Calculated properties

When CsAg₃TiSe₄ (P4̄3m, #215) is calculated with r²SCAN+rVV10, the energy separation between the two highest valence bands is 0.00 eV.

When plutonium disilicide (PuSi₂) (P6/mmm, #191) is calculated with r²SCAN, the magnetic moment per atom is 0.00 μB per atom.

We ran r²SCAN on Rh5IrZn6 (Cmmm) and found that its plasma frequency ω_p is 6.85 eV, its root mean square (RMS) electron velocity on the Fermi surface is 7.19 ×10⁵ m/s, its ρλ is 7.93 ×10⁻¹⁶ Ω m², its ħω_p,min is 6.64 eV, its Drude plasma energy (maximum over directions) is 7.09 eV and its electrical resistivity times electron mean free path (ρ·λ) for transport along the best axis is 7.50 ×10⁻¹⁶ Ω m².

When ThGeTe (I4/mmm, #139) is calculated with r²SCAN+rVV10, the unscreened intraband plasma energy is 3.37 eV, the minimum Drude plasma frequency over polarization directions is 1.68 eV, the energy of the lowest-lying plasmon is 1.22 eV, the spectral width of the transmission window above the plasmon is 0.00 eV, the solar absorptance of an opaque sample is 55 % and the visible light transmittance of a 10 nm film is 35 %.